Task: estimate the r2SCAN result for Ga substituting for Si (site 6 of 7) in Si7C3Ge4 in P1 (1 in 14).
Answer: lattice parameter along the a axis 3.487 Å, lattice constant b 6.177 Å, c lattice constant 10.87 Å, average of the 3 shortest interatomic distances from the doping site 2.156 Å and relative change in volume per atom 0.630 %